* KAgMgTe2 (P3m1): r2SCAN+rVV10 ρ 4.56 g/cm3, energy above the convex hull of competing phases 8 meV/atom, cohesive energy of the solid 3.05 eV/atom
* bismuth telluride chloride (Pmmn): r2SCAN+rVV10 ρ 6.05 g/cm3, energy above the convex hull of competing phases 90 meV/atom, cohesive energy of the solid 2.75 eV/atom
* HoBi2O4I (P4/mmm): r2SCAN ρ 8.72 g/cm3, energy above the convex hull of competing phases -51 meV/atom
* BeSn(BO3)F (P3): r2SCAN+rVV10 ρ 4.02 g/cm3, cohesive energy of the solid 5.82 eV/atom
* Na3Li4Zn3Cl13 (P63): r2SCAN ρ 2.30 g/cm3, energy above the convex hull of competing phases 29 meV/atom, cohesive energy of the solid 3.13 eV/atom
* Cs3TlF4 (Pm-3m): r2SCAN+rVV10 ρ 5.63 g/cm3, energy above the convex hull of competing phases 37 meV/atom, cohesive energy of the solid 3.66 eV/atom
* CsBiSb (C2/m): r2SCAN+rVV10 ρ 6.20 g/cm3, energy above the convex hull of competing phases 37 meV/atom, cohesive energy of the solid 2.42 eV/atom
* SrGa (Cmcm): r2SCAN ρ 4.18 g/cm3, energy above the convex hull of competing phases 24 meV/atom, cohesive energy of the solid 2.79 eV/atom, D(E_F) 0.80 per eV per atom
* Sr2GaNbO6 (I4/m): r2SCAN ρ 5.88 g/cm3, energy above the convex hull of competing phases -28 meV/atom, cohesive energy of the solid 5.97 eV/atom
* Ba2YbTl2H2 (I4/mmm): r2SCAN ρ 7.40 g/cm3, energy above the convex hull of competing phases 54 meV/atom, cohesive energy of the solid 2.69 eV/atom, D(E_F) 0.50 per eV per atom
* LuZnSi (P-6m2): PBEsol ρ 8.28 g/cm3, D(E_F) 0.36 per eV per atom
* HgVO3 (C2/m): r2SCAN+rVV10 ρ 6.57 g/cm3, energy above the convex hull of competing phases 19 meV/atom, cohesive energy of the solid 4.74 eV/atom
* LaZnSn (P-6m2): r2SCAN ρ 6.76 g/cm3, energy above the convex hull of competing phases 44 meV/atom, D(E_F) 0.56 per eV per atom
* LiAlGe (P4/nmm): r2SCAN ρ 3.23 g/cm3, cohesive energy of the solid 3.29 eV/atom, D(E_F) 0.066 per eV per atom
* Zr2CBr2 (P-3m1): r2SCAN+rVV10 ρ 5.87 g/cm3, cohesive energy of the solid 5.99 eV/atom, D(E_F) 0.23 per eV per atom
* CeAc2O4F2 (P-3m1): r2SCAN+rVV10 ρ 8.00 g/cm3, energy above the convex hull of competing phases 53 meV/atom, cohesive energy of the solid 6.79 eV/atom
* Re2CuAl2 (I4/mmm): r2SCAN+rVV10 ρ 11.91 g/cm3, energy above the convex hull of competing phases 24 meV/atom, cohesive energy of the solid 5.80 eV/atom, D(E_F) 0.35 per eV per atom
* Li3GaAl2O6 (Pna2_1): r2SCAN ρ 3.24 g/cm3, energy above the convex hull of competing phases 6 meV/atom, cohesive energy of the solid 5.36 eV/atom
* CsYS2 (R-3m): r2SCAN ρ 4.07 g/cm3, energy above the convex hull of competing phases -89 meV/atom, cohesive energy of the solid 4.82 eV/atom
* CsZnTaTe4 (I-4): r2SCAN ρ 5.41 g/cm3, energy above the convex hull of competing phases 30 meV/atom, cohesive energy of the solid 3.41 eV/atom
* Sc2RuPt (Fm-3m): r2SCAN ρ 9.54 g/cm3, energy above the convex hull of competing phases 16 meV/atom, cohesive energy of the solid 6.03 eV/atom, D(E_F) 0.23 per eV per atom
* NaLi2PdAg2 (P4/mmm): PBEsol ρ 6.23 g/cm3, D(E_F) 0.26 per eV per atom
* Na5Ca2Al(PO4)4 (Cc): r2SCAN ρ 2.85 g/cm3, energy above the convex hull of competing phases 2 meV/atom, cohesive energy of the solid 5.32 eV/atom
* β-PbO (Pbcm): r2SCAN ρ 9.04 g/cm3, energy above the convex hull of competing phases 11 meV/atom, cohesive energy of the solid 4.07 eV/atom [measured: density = 9.6 g/cm³ (β, orthorhombic (massicot)), cohesive energy = 3.4134 eV per atom (yellow, 0 K)]